At the HSE06 with spin–orbit coupling level, electrons in LaBiO3 (R-3) shows a peak thermoelectric power factor per relaxation time at 300 K for a thermopower magnitude of 100 μV/K or more of 5.7 ×10¹⁰ W/(m K² s).
At the HSE06 with spin–orbit coupling level, electrons in cubic K<sub>2</sub>CsSb shows a maximum power factor divided by relaxation time at 300 K of 7.2 ×10¹⁰ W/(m K² s), a maximum power factor divided by relaxation time at 600 K of 23 ×10¹⁰ W/(m K² s) and a maximum power factor divided by relaxation time at 900 K of 43 ×10¹⁰ W/(m K² s).
According to HSE06 with spin–orbit coupling, electrons in wolframite-type WMgO<sub>4</sub> has a maximum power factor divided by relaxation time at 300 K of 6.8 ×10¹⁰ W/(m K² s), a maximum power factor divided by relaxation time at 600 K of 17 ×10¹⁰ W/(m K² s) and a maximum power factor divided by relaxation time at 900 K of 21 ×10¹⁰ W/(m K² s).
According to r²SCAN with spin–orbit coupling, electrons in PtNa<sub>2</sub>F<sub>6</sub> (No. 150) (remark: The electrons are so heavy that they may hop rather than move in bands, which the calculation assumes) has a maximum power factor divided by relaxation time at 300 K of 3.0 ×10¹⁰ W/(m K² s), a maximum power factor divided by relaxation time at 600 K of 2.1 ×10¹⁰ W/(m K² s) and a maximum power factor divided by relaxation time at 900 K of 1.5 ×10¹⁰ W/(m K² s).